First-principles data

formula, method, remark, result
isolated Ti atom on free-standing monolayer 1H-MoS2 with one Re-for-Mo substitution, HSE06+rVV10 on r2SCAN+rVV10 geometries, the same calculation in r2SCAN+rVV10 missed its lab check, energy relative to the free atom (at the transition state for passing through) -1.49 eV; energy relative to an adatom on the pristine sheet (at the transition state for passing through) 0.73 eV
one F atom on free-standing pristine monolayer 1H-WS2, rev-vdW-DF2 on r2SCAN+rVV10 geometries, "r2SCAN+rVV10 missed the one such barrier measured; partly strain, at r2SCAN+rVV10's lattice constant", energy relative to the free atom (at the transition state for passing through) 1.75 eV; energy relative to ½ F2 (at the transition state for passing through) 2.93 eV
"one W atom on free-standing monolayer 1T-TiS2 with two S vacancies, one in each face and as close as they can be", HSE06+rVV10 on r2SCAN+rVV10 geometries, the same calculation in r2SCAN+rVV10 missed its lab check; the empty opening is metastable, energy relative to the free atom (at the transition state for passing through) -3.96 eV; energy relative to an adatom on the pristine sheet (at the transition state for passing through) 1.32 eV
one Ir adatom on defective free-standing monolayer 1T-PtSe2 (one Pt vacancy), RPBE on r2SCAN+rVV10 geometries, "the same calculation in r2SCAN+rVV10 missed its lab check; the highest hop lies on one face, not in the crossing", energy relative to the free atom (at the transition state for passing through) -4.86 eV; energy relative to an adatom on the pristine sheet (at the transition state for passing through) -1.70 eV